DFT results

Compound & Symmetry & System & Functional & Remark & Total magnetic moment per atom [μB per atom] \\
\hline
NbAu6Ni & P4/mmm & - & DFT (PBEsol) & - & 0.00 \\
YUBi$_2$ & P4/mmm & - & DFT (PBEsol) & - & 0.69 \\
TaVCrCo & I4/mmm & - & DFT (PBEsol) & - & 0.20 \\
Hf$_2$TiVO$_8$ & Imm2 & - & DFT (r2SCAN) & - & 0.08 \\
HfTa$_2$Mn$_3$ & - & (110) surface slab, ~9 Å thick & DFT (PBEsol) & - & 0.40 \\
TbAgTe$_2$ & P$\bar{4}$2$_1$m & - & mBEEF & not the ground state & 1.50 \\
Co$_3$Cu (1 1 0) surface & P4/mmm & thickness t = 3.5 Å & hybrid DFT (HSE06) & - & 1.58 \\
CeAgSi2 & Cmcm & - & PBEsol+SOC & - & 0.07 \\
Fe$_4$CoAl (1 1 0) surface & P4/mmm & thickness t = 7.9 Å & DFT (r2SCAN) & - & 2.05 \\
IrCoGe2 & P4/mmm & (110) surface, 8.2 Å film & DFT (LDA) & - & 0.00 \\
Ta3Nb2Fe & Cmmm & (100) surface, 9.0 Å film & HSEsol & - & 0.27 \\
Cs$_2$CuMnCl$_6$ (1 0 0) surface & I4/mmm & thickness t = 3.6 Å & HISS & - & 0.40 \\
CsRbMn$_2$Br$_6$ & P$\bar{6}$m2 & - & hybrid DFT (HSE06) & not the ground state & 1.00 \\
Ti$_4$Cu$_2$Al$_3$Pt & Amm2 & - & DFT (r2SCAN) & - & 0.29 \\
La$_2$FeCoO$_6$ (11$\bar{2}$0) surface & R$\bar{3}$ & thickness t = 5.4 Å & DFT (PBEsol) & - & 0.54 \\
cobalt monoaluminide (0 0 1) surface & P2$_1$3 & thickness t = 6.8 Å & DFT (LDA) & - & 0.27 \\